- CaGaBSnO6 [No. 146]: PBEsol (remark: doubtful: the cell and its end members may not have kept one structure) energy of mixing from CaB2SnO6 and CaGa2SnO6 in the R-3 structure 129.2 meV/atom